Computed values

With HSE, we obtain for an ultrathin sheet of ordered GaTe0.5Se0.5 (space group P-3m1) (1 layer) (remark: doubtful) an ionization potential (IP) of 5.51 eV.
With GGA-PBE, we obtain for the ordered Hg0.5Zn0.5Se(11-20) surface (space group P3m1) (4.1 Å film) an ionization potential (IP) of 5.70 eV.